[r2SCAN shifted to the HSE06 gap] Ca2SiO4 (No. 14): direct absorption edge (α = 1 μm⁻¹) = 7.12 eV, calculated absorption threshold measured from the band-gap energy = 0.61 eV, direct absorption edge (α = 10 μm⁻¹) = 7.69 eV, optical absorption coefficient for vertical transitions at a wavelength of 589 nm = 0.00 per μm, photovoltaic efficiency limit of a 0.5 μm film from direct optical transitions = 0.0 %